Calculated properties

At the HSE06 ΔSCF on r²SCAN geometries level, a Zn atom (with a share of the trapped electrons; neighbours O at 1.92, 1.95 and 2.33 Å; nearest metal In at 2.51 Å; 2.68 Å from the defect) at interstitial H (charge -1; as a hydroxyl; nearest metals Zn at 2.5 Å, Zn at 2.6 Å, Zn at 2.7 Å, Zn at 2.7 Å and In at 2.9 Å) in amorphous In-Zn oxide (In:Zn = 1:3) (remark: not checked against measurements; a learned potential made the glass; it may ionize in a larger cell; metals trap two of the electrons, and in HSE06 such forms are almost never as stable as charge +1; includes a lasting rearrangement of the glass; without the cell's charged background, about 0.2 eV higher per unit of positive charge) shows an EB(Zn 2p) − ⟨EB(Zn 2p, defect-free film)⟩ of 0.20 eV.

At the PBEsol on HSE06 geometries level, a pair made of a lanthanum atom occupying a hafnium lattice site and interstitial lithium in monoclinic HfO2 (charge +1, spin 1/2, about C1 symmetry, nucleus: Hf with 7 O at 2.01 to 2.21 Å, 2.21 Å from the atom with the most spin) shows a Voronoi spin population of the atom of -0.004 electrons.

According to PBE0-D3(BJ)/SMD//B3LYP-D4, the aqueous cleavage of the Sn-O bond of Sn(OH)3-OSn(OH)2CH3 (a cluster model of a tin-oxo resist) by H2O2 (keeping its O-O bond) (3 additional explicit waters, etchant concentration 1 mol/L, via initial coordination of the entering group to the metal) (remark: this method missed its lab check; includes the metal's uptake of water; the metal may hold too few waters; forms with a further bridge, which can be much lower, were left out) has a Gibbs free energy of the reactant complex relative to the separated reactants at 25 °C of -41.5 kJ mol⁻¹, a G(TS1) − G(separated reactants) for Sn–O formation at 25 °C of -7.3 kJ mol⁻¹, a Gibbs energy of the 2nd intermediate with respect to the infinitely separated reactants at 25 °C (bond retained, new group other than water coordinated to the metal) of -35.4 kJ mol⁻¹, a ΔG(TS3, Sn–O cleavage) vs. separated reactants at 25 °C of 2.0 kJ mol⁻¹ and a Gibbs energy ΔG of the post-reactive complex relative to the reactants at infinite separation (25 °C) of -19.6 kJ mol⁻¹.

At the harmonic transition-state theory on r²SCAN+rVV10//rev-vdW-DF2 level, the reaction Ru(PhEt)(chd)* → Ru(chd)* + PhEt* on Ru(10-15) precovered with 5.9 NH per nm² (1.69 nm² cell, PhEt: ethylbenzene, chd: 1,3-cyclohexadiene) (remark: the same calculation in rev-vdW-DF2 missed its lab check on clean surfaces' barriers; a bond is so stretched that an adsorbate may be little more than its pieces; the layer rearranges into a higher form than its reference, and a lower one may exist; an adsorbate's ring lies on the surface, and has nearly left its metal; it may split as it lands; the search may have missed a lower arrangement of the layer; may be too fast, as any rise to the separated fragments isn't counted) shows a log10(k1/s⁻¹), forward step, T = 200 °C of 7.9, a log10(k1/s⁻¹), forward step, T = 300 °C of 8.8 and a log10(k1/s⁻¹), forward step, T = 400 °C of 9.4.

At the binary-encounter-Bethe (BEB) theory on G0W0 levels//ωB97X-D3(BJ) level, gaseous Rh(PF3)2 (name: bis(trifluorophosphine)rhodium) (remark: not checked against measurements) shows an electron-impact total ionization cross section (TICS) at 10 eV of 0.448 Å², an electron-impact total ionization cross section (TICS) at 12 eV of 1.33 Å², an electron-impact total ionization cross section (TICS) at 15 eV of 2.68 Å², an electron-impact total ionization cross section (TICS) at 20 eV of 5.53 Å², an electron-impact total ionization cross section (TICS) at 30 eV of 10.9 Å² and an electron-impact total ionization cross section (TICS) at 50 eV of 16.2 Å².

According to RPBE//rev-vdW-DF2, the surface reaction ScBr3(ads) → ScBr2(ads) + Br(ads) on Al/Sc-terminated Al3Sc(111) initially covered with CH3 at 8.6 per nm² (A = 1.16 nm²) (remark: the layer rearranges into a higher form than its reference, and a lower one may exist; the barrier may be too high, as the path starts above the reactants' lowest state; the saddle has no imaginary mode on a rigid slab) has a forward barrier Ea,fwd, referenced to the adsorbed reactant of 2.70 eV.

According to HSE06//r²SCAN+rVV10, the removal of one surface atom as H2O(g) on NH2-functionalized reconstructed α-cristobalite SiO2(101) after adsorbing 1.2 HCl per square nanometre (cell area 1.63 nm²) (remark: not checked against measurements; an upper bound; the surface is metastable, as it has a lower form) has a removal energy at the easiest site found, with any ligands taken from the surface of 3.98 eV.

According to HISS + transition-state theory with a kT/h prefactor, Ge dangling bond with two Ge and one O back bonds near the Ge(001)/Al2O3 interface (0.9 Å into the Ge from interface 1, the upper (001) face of Ge against Al2O3, total charge 0, reaction: Ge• + HCl → Ge-Cl + H) (remark: one path at one site in one model; the released atom ends up bonded, not free; not checked against measurements) has a decadic logarithm of the forward rate constant in 1/s, corrected for zero-point energy, at 125 °C of 10.0, a decadic logarithm of the forward rate constant in 1/s, corrected for zero-point energy, at 400 °C of 11.4, a base-10 logarithm of the reverse rate constant (s⁻¹) including zero-point energy at 125 °C of -3.7 and a base-10 logarithm of the reverse rate constant (s⁻¹) including zero-point energy at 400 °C of 3.3.